Simulation summary

* P-3m1 HfS2 doped with 3.1×10^20 cm^-3 Re on Hf sites (2.08% substitution), 3D bulk layered phase, charge-neutral ordered dopants, undoped r2SCAN+rVV10 cell, -3m dopant site: r²SCAN+rVV10 (remark: not checked against measurements) mean nearest-neighbor distance of Re 2.462 Å, displacement of Re from the lattice site 0.00 Å, magnetic moment per dopant 3 μB, mean nearest-neighbor distance of the replaced atom in the undoped host 2.539 Å